Calculated properties

SnBrI (space group #62) was studied in rVV10 (remark: doubtful), where its electron band mass equals 0.41 m₀.